Simulation summary

According to DFT (r2SCAN), ScMg2Pd2Ga (Pmc21, no. 26) has a product of resistivity and electron mean free path along the least favourable axis of 23.2 ×10⁻¹⁶ Ω m².
According to r²SCAN+rVV10, HgU2I6 (P-31m, no. 162) has an electron density-of-states effective mass of 5.4 m_0, an effective density of states in the conduction band at room temperature of 3.2e+20 cm^-3, a ΔE to next CB (same spin) of 0.00 eV, an E_CBM(opposite spin) − E_CBM of 0.68 eV, a hole effective mass mp* of 18 m_0 and a hole DOS mass mdh of 9.1 m_0.
At the hybrid DFT (HSE06) level, Sr2ZnSbO6 (I4/m, no. 87) shows a calculated min. direct gap of 0.25 eV.
At the r²SCAN+U level, RbGaUCl6 (P-31c) shows an energy above hull (E_hull) of 121 meV per atom and a D_calc of 3.11 g/cm³.